[r2SCAN+rVV10] Ge(111) with one H bonded to every outermost Ge atom, etch step Br2(g) → Br (on a further Ge and a further Ge) + Br (on a further H), with the surface's Ge-Ge and Ge-H parted, which frees HBr (the first reaction of Br2 near the Ge-Ge back bond of (*Ge)GeBr3; once the site has reacted with 2 HBr), lateral cell area of 1.25 nm²: ZPE contribution to the adsorption energy of the unreacted adsorbed state = 0.01 eV, ZPE(product) − ZPE(separated reactants) = 0.02 eV
[r2SCAN+rVV10] BaF2(111), ligand transfer F* + BCl3 → Cl* + BFCl2, which hands Cl to a top Ba atom (originally bonded to 7 F), 1.48 nm² cell: ZPE contribution to the adsorption energy of the unreacted adsorbed state = 0.03 eV, difference in zero-point vibrational energy between the separated products and the separated reactants = 0.03 eV
[r2SCAN+rVV10] clean wurtzite ZnO(10-10) surface, reaction ZrCp(NMe2)3 → Zr(C5H5)(NMe2)2* + NMe2* (dissociative adsorption), 1.34 nm² slab cell: change in the pre-reaction adsorption energy on including ZPE = 0.05 eV, ZPE contribution to the overall reaction energy, from the separated reactants to the product = -0.03 eV
[r2SCAN+rVV10] uncovered GaAs (110) crystal face, etch step *GaCl + Cl2(g) → *GaCl-Cl + Cl (on 1 As), where Cl is shared with Ga (Cl2 splitting its Cl-Cl bond; once the site has reacted with 1 Cl2), periodic slab with a lateral area of 1.35 nm²: ZPE(adsorbed reactant state) − ZPE(separated reactants) = 0.01 eV, ZPE(product) − ZPE(separated reactants) = 0.02 eV
[r2SCAN+rVV10] chlorine-passivated Si(100)-2×1 surface with one chlorine atom on each dimer atom, etch step (*Si)2(*SiCl)CCl + Cl2(g) → (*Si)2CCl2 + *SiCl2 (Cl2 breaking the C-Si dimer bond; C in place of the reacting Si atom), periodic slab with a lateral area of 1.18 nm²: ZPE(adsorbed reactant state) − ZPE(separated reactants) = 0.02 eV, ZPE(product) − ZPE(separated reactants) = 0.06 eV
[r2SCAN+rVV10] clean (10-10) surface of InN, reaction Zn(C2H5)2(g) → ZnC2H5* + C2H5* (dissociative adsorption; ZnC2H5 goes to the N atom and C2H5 to the In atom) at two bonded surface atoms (bare In and bare N), 1.61 nm² slab cell: change in the pre-reaction adsorption energy on including ZPE = -0.04 eV, ZPE contribution to the overall reaction energy, from the separated reactants to the product = 0.03 eV
[r2SCAN+rVV10] hydroxylated hexagonal-phase La₂O₃ (0001) (OH coverage = 10.0 nm⁻²), reaction O-H* + Si2Cl6 → O-Si(SiCl3)Cl2* + HCl (first ligand exchange; SiCl3 = trichlorosilyl), 1.20 nm² slab cell: change in the pre-reaction adsorption energy on including ZPE = 0.06 eV, zero-point vibrational contribution to the energy of reaction, from isolated reactants to isolated products = -0.12 eV
[r2SCAN+rVV10] clean InAs(001) beta2(2x4), reaction CCl4(g) → CCl3* + Cl* (dissociative adsorption; CCl3 goes to the As atom and Cl to the In atom) at a threefold atom at the trench's edge and the dimer atom that it bears (bare In and bare As), 2.96 nm² slab cell: change in the pre-reaction adsorption energy on including ZPE = 0.01 eV, ZPE contribution to the overall reaction energy, from the separated reactants to the product = 0.01 eV